Calculated properties

[PBEsol] vanadium iron cobalt nitride (VFeCo₂N) (Pmmm): magnetic moment = 0.63 μB per atom